Calculated properties

wurtzite ZnO with Cd on 8.33% of the cation sites ((0001) film at -2% biaxial strain, one quasi-random Zn44Cd4O48 cell, single domain) was studied in r2SCAN+rVV10 (remark: this method missed its lab check), where its d33,f along the film normal equals 4.47 pm/V.